DFT results

## the reaction N2H4* → NH2NH* + H* on Ru(0001) precovered with 1.3 (Cp) per nm², 1.59 nm² cell
rev-vdW-DF2 results
remark: this method missed its lab check on clean surfaces' barriers
activation barrier from the adsorbed reactant: 0.91 eV
reverse activation barrier from the separately adsorbed products: 1.69 eV

## reaction Mo(Cp)* → Mo* + (Cp)* on Mo(110) precovered with 10.7 O per nm², 1.12 nm² surface supercell
r2SCAN+rVV10//rev-vdW-DF2 results
remark: the same calculation in rev-vdW-DF2 missed its lab check on clean surfaces' barriers; the layer has a lower arrangement that the search missed; the saddle has no imaginary mode on a rigid slab; the layer rearranges into a higher form than its reference, and a lower one may exist; DFT didn't follow the whole path
activation barrier from the adsorbed reactant: 2.84 eV

## elementary step NH2* + * → NH* + H* on Rh(111)
rev-vdW-DF2 results
remark: this method missed its lab check
activation barrier from the adsorbed reactant: 0.91 eV